Computed values

Task: estimate the GGA-PBEsol result for monoclinic As3BaMg2PSr3 in Cm (remark: doubtful).
Answer: static permittivity 16.0

Task: estimate the r²SCAN result for monoclinic O7Sb2Zn2 in C2/m.
Answer: static permittivity 10.2

Task: estimate the GGA-PBEsol result for Na2CdO2 in I4/mmm.
Answer: static permittivity 7.4

Q: What does GGA-PBEsol give for monoclinic Ga2SSe2 in Cc?
A: The static permittivity is 11.5.

Q: What does r²SCAN give for beta′-molybdenum trioxide (+2.25% shear strain between [010] and [001]) (remark: doubtful: the cell may not be fully relaxed)?
A: The static permittivity is 226.8.
In experiments on unstrained MoO3 (phase not stated), the static permittivity is 12 (77 K, at 10 kHz).

Task: estimate the GGA-PBEsol result for KNaLiAsS4 in I-4.
Answer: static permittivity 8.4

Q: What does GGA-PBEsol give for trigonal CLaN2O2Y in P3m1?
A: The static permittivity is 12.8.

Task: estimate the r²SCAN result for SnO2 in I-4.
Answer: static permittivity 5.2
When SnO2 (P42/mnm) is measured, the static permittivity is 9 (ceramic).

Q: What does GGA-PBEsol give for CsAgLi2Sn2S4 in Cm?
A: The static permittivity is 11.3.

Q: What does GGA-PBEsol give for Be2Si2N3Sb in C2?
A: The static permittivity is 12.0.

Q: What does r²SCAN give for MgGa2GeO6 in R3 (on the lattice of MgGa2SnO6)?
A: The static permittivity is 15.9.

Q: What does GGA-PBEsol give for 2H-SiC in P63mc (-1.5% uniaxial strain along [0001])?
A: The static permittivity is 10.6.
When unstrained SiC (4H, P63mc) is measured, the static permittivity is 10.

Q: What does r²SCAN give for tetragonal ordered Cs1.5Rb0.5Te in P-4m2 (+1.5% biaxial strain in the (001) plane, other dimensions held)?
A: The static permittivity is 6.1.

Q: What does GGA-PBEsol give for YZrTaO6 in P42nm?
A: The static permittivity is 35.0.

Q: What does GGA-PBEsol give for tetragonal AsFNa2Sr in P4/mmm (remark: doubtful)?
A: The static permittivity is 33.3.

Task: estimate the r²SCAN result for pseudobrookite-type aluminum titanate.
Answer: static permittivity 14.3